Computed values

At the DFT (r2SCAN) level, a (1-10)-oriented surface of Fe5(PO4)4 (space group P-1) shows a surface formation energy of 0.64 J/m2.

According to DFT (r2SCAN), a (151)-oriented surface of TiAlGe (space group Cmcm) has a surface formation energy of 1.47 J/m2.

At the DFT (r2SCAN) level, a (001)-oriented surface of CuGa2Te4 (space group I-42m) shows a surface formation energy of 0.22 J/m2.

At the r2SCAN+rVV10 level, a (01-1)-oriented surface of LiZr5Te10 (space group P-1) (another cut of the same face) shows a surface formation energy of 0.24 J/m2.